a-InGaZnO4 at a low density of 5.24 g/cm³, O atom (bonded to 1 In, 1 Ga and 1 Zn at 1.83 to 2.12 Å), non-defective cell, melt-quench realization 5 / LAK on r2SCAN geometries (remark: such values missed their lab check; a learned potential made the glass) / ¹⁷O NMR quadrupolar coupling parameter C_Q: 5.36 MHz